Calculated properties

K₃CdF₆ (P2₁/c) by DFT (r2SCAN) -> Js 0.065 T, electron spin polarisation at εF -100 %
Cu3Mg3(AsO4)4 (P21/c) by r²SCAN+U -> Js 0.037 T
Ti₆Co₇ (R3̄m) by DFT (r2SCAN) -> Js 0.40 T, electron spin polarisation at εF -10 %
Co₈Ir (I4/mmm) by DFT (r2SCAN) -> Js 1.83 T, electron spin polarisation at εF -58 %
Sc₆Pd₇Al₁₆ (Fm3̄m) by DFT (r2SCAN) -> Js 0.082 T, electron spin polarisation at εF 12 %
Fe6CoPd12 (R-3) by DFT (r2SCAN) -> Js 1.10 T, electron spin polarisation at εF -57 %
Gd₇LuO₁₂ (I2₁2₁2₁) by DFT (r2SCAN) -> Js 0.26 T
LaY₂Ni (Pnma) by DFT (r2SCAN) -> Js 0.099 T, electron spin polarisation at εF 44 %
EuLuCuTe₃ (Cmcm) by r²SCAN+rVV10 -> Js 0.49 T
Na₄TlCe₃S₈ (R3̄m) by DFT (r2SCAN) -> Js 0.022 T, electron spin polarisation at εF 26 %
Rb₃Eu(BO₃)₂ (Pnnm) by DFT (r2SCAN) -> Js 0.36 T
WFeRhPt (I-4m2) by DFT (r2SCAN) -> Js 0.54 T, electron spin polarisation at εF -21 %